compound & space group & theory & computed band gap [eV] \\
\hline
K2CaPbBr6 & R3 & DFT-HSE06 & 4.77 \\